Compound; Space group; Theory; Result
Na₃LuY₂(P₂S₆)₃; P1, triclinic; r2SCAN meta-GGA; clamped-ion permittivity ε∞ computed with the r2SCAN functional 4.74
YAlN₂; Fdd2, orthorhombic; r2SCAN meta-GGA; magnetization M 0.00 μB/atom